Computed values

We ran MACE-MPA-0 (machine-learned potential) on CuInSiTe4 in I-4 and found that its ΔHf is -0.21 eV per atom. We ran PBEsol on Ti2CoAl3 in R-3m and found that its ΔHf is -0.43 eV per atom. When CoNiPt2 in Pmm2 is calculated with BEEF-vdW (remark: doubtful: it includes the strain energy of another functional's geometry), the ΔHf is -0.06 eV per atom. We ran PBEsol on InGa2AlSb4 in P-42m and found that its ΔHf is -0.09 eV per atom. We ran r²SCAN on Pt6GeSi2 in Fmmm and found that its ΔHf is -0.65 eV per atom. We ran HSE06 on Sc2Zr6SO in Fm-3m (remark: doubtful: it includes the strain energy of another functional's geometry) and found that its ΔHf is -0.97 eV per atom. We ran HSE06 on Sr2InBi5 in I4/mmm (started as I4/mmm) and found that its ΔHf is -0.46 eV per atom. We ran r²SCAN on PbZnSeTe in Cc and found that its ΔHf is -0.54 eV per atom.